crystal, space group, theory, Debye temperature Θ_D from the average sound velocity [K]
AgLuS2, I41md, r2SCAN meta-GGA, 248.4